First-principles data

HSE06 (partly with r2SCAN force constants) + T-matrix run on α-Al2O3 in R-3c, rhombohedral, Pb_Al, charge state +1 (remark: not checked against measurements; the defect's scattering is probably a little low; a charged defect's resonance can depend on the cell's size) finished: lowest resonance frequency of phonon scattering from scattering phase shifts, sharp and broad resonances alike = 3.2 THz
PBEsol (partly with r2SCAN force constants) + T-matrix run on 4H-SiC, Cu_C, 4H, Cu_C(k), q = +3, Cu atom relaxed off-site (remark: not checked against measurements; the defect's scattering is probably a little low; a charged defect's resonance can depend on the cell's size; from a small supercell, whose images affect the defect strongly) finished: lowest resonance frequency of phonon scattering from scattering phase shifts, sharp and broad resonances alike = 2.9 THz